LDA gives ordered AlSiTe₀.₇₅Se₀.₂₅ in Pm, no. 6 (remark: doubtful: it includes the strain energy of another functional's geometry) a ΔEf of -0.27 eV per atom.